Si (001)–Mo3Si interface, with F segregated at the interface by r2SCAN with HSE06 band edges (remark: this method failed its lab check) -> Schottky barrier Φn 0.52 eV, Schottky barrier Φp 0.60 eV
ZrNBr/PtSSe vdW heterojunction by HSE06 with r2SCAN's spin-orbit shift -> theoretical Eg(PtSSe) 2.111 eV, theoretical Eg(ZrNBr) 2.579 eV
tetragonal HgCdTe2 (100) [zincblende (110)]/tetragonal PtS (110) interface by r2SCAN+rVV10 with HSE06 band edges -> valence-band offset (HgCdTe2 minus PtS) 0.36 eV, conduction-band offset (HgCdTe2 minus PtS) -0.77 eV
InGaAs2 (001)–V2H interface by DFT-r2SCAN -> interface energy 0.76 J/m²
SiO2 (001) (P4_12_12) on top of bcc W (100) by r2SCAN+rVV10 (remark: this method missed its lab check) -> out-of-plane optical permittivity ε∞,⊥ of the film 2.25
α-Ga (001) on top of orthorhombic La2TiO5 (001) by r2SCAN+rVV10 -> minimum atom–atom distance between film and substrate 1.93 Å, interface dipole Δ 2.08 eV
cubic SrTiO3 (100)/rhombohedral CdCl2 (0001) interface by r2SCAN+rVV10 with HSE06 band edges -> valence-band offset (SrTiO3 minus CdCl2) 3.74 eV, conduction-band offset (SrTiO3 minus CdCl2) 2.22 eV
Cd (0001) deposited on rock salt-type ZrC (110) by r2SCAN+rVV10 -> interface spacing 2.30 Å
Ga (010) deposited on sinoite-type Si2N2O (110) by r2SCAN+rVV10 (remark: this method failed its lab check) -> W_sep 1.63 J/m², Wad (capped at 2γ_metal) 1.63 J/m², Young–Dupré contact angle 76 deg
tetragonal Mo3B2 (100) on top of 6H SiC (10-10) by r2SCAN+rVV10 with HSE06 band edges (remark: this method failed a lab check: a barrier's change between two metals on one substrate) -> Schottky barrier Φn 1.27 eV, Schottky barrier Φp 1.64 eV
InAlAs (6.25% In)/AlAsP (81.25% P) interface grown on GaAs(001) by HSE06 + spin-orbit coupling -> conduction-band offset (AlAs0.1875P0.8125 minus In0.0625Al0.9375As) -0.409 eV, valence-band offset (In0.0625Al0.9375As minus AlAs0.1875P0.8125) 0.340 eV, theoretical Eg(In0.0625Al0.9375As) 1.923 eV, theoretical Eg(AlAs0.1875P0.8125) 1.854 eV
cubic GaSb (100)/zinc-blende AlSb (100) interface, lattice match 2 by r2SCAN+rVV10 with dielectric-dependent hybrid r2SCAN band edges -> valence-band offset (GaSb minus AlSb) 0.54 eV; vs measured: the interface of GaSb with AlSb: valence band offset 0.4 eV (in size)